Calculations on the (100) surface of NbMo2Al8 (space group C2/m) (4.5 Å film) with HSE06 (remark: doubtful: it includes the strain energy of another functional's geometry) yield an E_surf of 2.2 J/m^2.
Calculations on the (010) surface of Ca2GaAl2 (space group C2/m) (6.7 Å film) with r2SCAN yield an E_surf of 0.9 J/m^2.
Calculations on the (110) facet of monoclinic Ir2NiGe4 (iridium nickel germanide) (space group C2/m) (slab thickness = 10.1 Å) with PBEsol yield an E_surf of 1.5 J/m^2.
Calculations on the (010) surface of SrAu2SiSe4 (space group I222) (19.3 Å film) with WC (remark: doubtful: it includes the strain energy of another functional's geometry) yield an E_surf of 0.4 J/m^2.
Calculations on cubic magnesium silicide (311) (slab thickness = 17.2 Å) with N12 yield an E_surf of 1.4 J/m^2.
With PET-OMat-S (machine-learned potential), we obtain for the (100) surface of IrCo7Ni2 (space group C2/m) (18.7 Å film) an E_surf of 2.5 J/m^2.
Calculations on the (11-20) surface of MoGe2 (space group P6222) (8.8 Å film) with PBEsol yield an E_surf of 1.6 J/m^2.
Calculations on the (11-20) surface of Mg4Ag3Ge (space group R-3m) (11.6 Å film) with HSE12s (remark: doubtful: it includes the strain energy of another functional's geometry) yield an E_surf of 0.7 J/m^2.
Calculations on the (11-20) facet of rhombohedral Co3NiCu3 intermetallic (space group R3m) (slab thickness = 4.9 Å) with r2SCAN yield an E_surf of 2.2 J/m^2.
With MACE-MPA-0 (machine-learned potential), we obtain for trigonal BaSiSnSrZn2 (11-20) (space group P3m1) (slab thickness = 8.9 Å) an E_surf of 0.7 J/m^2.
With PET-OMat-S (machine-learned potential), we obtain for the (110) surface of Cr4Al (space group I4/m) (13.6 Å film) an E_surf of 3.3 J/m^2.
Calculations on the (010) facet of orthorhombic HfPd6Zn5 intermetallic (space group Cmmm) (slab thickness = 18.1 Å) with PBEsol yield an E_surf of 1.6 J/m^2.
Calculations on the (110) surface of RuPdGa2 (space group P4/mmm) (4.3 Å film) with mBEEF (remark: doubtful: it includes the strain energy of another functional's geometry) yield an E_surf of 1.5 J/m^2.
Calculations on cubic F6PdSb (001) (space group Fm-3m) (slab thickness = 12.5 Å) with PBEsol yield an E_surf of 0.1 J/m^2.
With HSE06, we obtain for the (110) facet of tetragonal Sc4ZrZn intermetallic (space group P4/mmm) (slab thickness = 9.1 Å) (remark: doubtful: it includes the strain energy of another functional's geometry) an E_surf of 1.3 J/m^2.
Calculations on the (100) surface of NpIr2Si2 (space group P4/nmm) (4.1 Å film) with PET-OMat-S (machine-learned potential) (remark: not the ground state) yield an E_surf of 1.6 J/m^2.